Computed values

r2SCAN gives the antipolar Pbca phase of HfO2 with 6.25% Ce substitution on the cation sublattice (epitaxially strained to the (001) plane of the polar phase at -2% biaxial strain, in its own lowest-energy orientation, single Hf30Ce2O64 SQS) (remark: not checked against measurements) an energy relative to the polar Pca21 film of -39.9 meV per formula unit. HSE06 on r²SCAN+rVV10 geometries gives monoclinic (P21/c) Hf0.5Zr0.5O2 with Ga on 6.25% of the cation sites and compensating vacancies on 1.56% of the O sites (clamped to the polar phase's (111) plane at -1% biaxial strain, in its own lowest orientation, one quasi-random Hf15Zr15Ga2O63 cell) (remark: not checked against measurements; the monoclinic phase is strongly distorted) an energy relative to the polar Pca21 film of -20.9 meV per formula unit. r²SCAN+rVV10 gives non-polar orthorhombic (Pbcn) Hf0.5Zr0.5O2 (clamped to the polar phase's (001) plane at -2% biaxial strain, in its own lowest orientation, one quasi-random Hf16Zr16O64 cell) (remark: not checked against measurements) an energy relative to the polar Pca21 film of 51.8 meV per formula unit. HSE06 on r²SCAN+rVV10 geometries gives Mg-doped m-HfO2 (P21/c), 3.12 cat% Mg, with 1.56% compensating O vacancies (epitaxially strained to the (111) plane of the polar phase at +1% biaxial strain, in its own lowest-energy orientation, single Hf31MgO63 SQS) (remark: not checked against measurements) an energy relative to the polar Pca21 film of 38.4 meV per formula unit. PBEsol predicts that centrosymmetric orthorhombic (Pbcn) Hf0.5Zr0.5O2 with Sc dopants on 6.25% of the metal sites and dopant-compensating vacancies on 1.56% of the O sites (epitaxially strained to the (001) plane of the polar phase at -2% biaxial strain, in its own lowest-energy orientation, single Hf15Zr15Sc2O63 SQS) (remark: not checked against measurements) has an energy relative to the polar Pca21 film of 69.4 meV per formula unit. r2SCAN predicts that antipolar Pbca-Hf0.5Zr0.5O2 with 3.12% of the host cations replaced by calcium and 1.56% of the oxygen sites left vacant to compensate (epitaxially strained to the (001) plane of the polar phase at -1% biaxial strain, in its own lowest-energy orientation, single Zr16Hf15CaO63 SQS) (remark: not checked against measurements) has an energy relative to the polar Pca21 film of -16.8 meV per formula unit. PBEsol predicts that antipolar orthorhombic Pbca ZrO2 (lattice-matched to the polar phase's (001) plane under -3% biaxial strain, in its own preferred orientation by energy) (remark: not checked against measurements) has an energy relative to the polar Pca21 film of -83.9 meV per formula unit. HSE06 on r²SCAN+rVV10 geometries predicts that the nonpolar orthorhombic Pbcn polymorph of HfO2 at an Si cation fraction of 6.25% (epitaxially strained to the (111) plane of the polar phase at +2% biaxial strain, in its own lowest-energy orientation, single Hf30Si2O64 SQS) (remark: not checked against measurements; the polar phase is strongly distorted) has an energy relative to the polar Pca21 film of -19.6 meV per formula unit.